First-principles data

ScCu (Pnma); DFT (r2SCAN); average Bader volume of Sc 12.2 Å3; average Bader volume of Cu 23.1 Å3
PdPtCuGa (F-43m); DFT (r2SCAN); average Bader volume of Pd 15.4 Å3; average Bader volume of Pt 18.5 Å3; average Bader volume of Cu 10.4 Å3; average Bader volume of Ga 10.8 Å3
In3ZrSe6 (P2_1/m); r²SCAN+rVV10; average Bader volume of In 21.1 Å3; average Bader volume of Zr 13.8 Å3; average Bader volume of Se 30.9 Å3
Ga4Al2Sn (P-1); DFT (r2SCAN); average Bader volume of Ga 19.8 Å3; average Bader volume of Al 14.2 Å3; average Bader volume of Sn 24.6 Å3
Sr2CdBr6 (P-3); r²SCAN+rVV10; average Bader volume of Sr 19.4 Å3; average Bader volume of Cd 18.4 Å3; average Bader volume of Br 33.4 Å3
Cr4ZnC2As (P-6m2); DFT (r2SCAN); average Bader volume of Cr 9.6 Å3; average Bader volume of Zn 18.2 Å3; average Bader volume of C 10.6 Å3; average Bader volume of As 18.2 Å3
Na4AgVCl8 (Cmmm); r²SCAN+U+rVV10; average Bader volume of Na 9.0 Å3; average Bader volume of Ag 20.3 Å3; average Bader volume of V 9.5 Å3; average Bader volume of Cl 32.1 Å3
VPd6Ag3 (P21/m); DFT (r2SCAN); average Bader volume of V 9.8 Å3; average Bader volume of Pd 16.3 Å3; average Bader volume of Ag 15.7 Å3
Sr2Ni5Cu12 (R-3m); DFT (r2SCAN); average Bader volume of Sr 16.7 Å3; average Bader volume of Ni 12.4 Å3; average Bader volume of Cu 13.6 Å3
Ho2Co3Ga9 (Cmcm); DFT (r2SCAN); average Bader volume of Ho 15.5 Å3; average Bader volume of Co 14.1 Å3; average Bader volume of Ga 15.6 Å3
C14H12CuN4O4 (P21/c); r²SCAN+rVV10; average Bader volume of Cu 11.1 Å3; average Bader volume of C 9.7 Å3; average Bader volume of O 16.6 Å3; average Bader volume of N 11.8 Å3; average Bader volume of H 5.7 Å3
HoReB4 (Pbam); DFT (r2SCAN); average Bader volume of Ho 13.2 Å3; average Bader volume of Re 14.5 Å3; average Bader volume of B 8.5 Å3